DFT results

The etch step PF3(g) → F (on 1 Hf) + PF2 (on 1 O) (PF3 breaking its P-F bond) on bare amorphous HfO2 (1.19 nm² cell) was studied in rev-vdW-DF2//r2SCAN+rVV10 (remark: not checked against measurements; a lower path may exist; one patch of a glass that a learned potential made), where its activation barrier (from the adsorbed state) equals 0.16 eV, its transition-state energy (relative to the separated reactants) equals -0.53 eV and its reverse barrier equals 1.32 eV.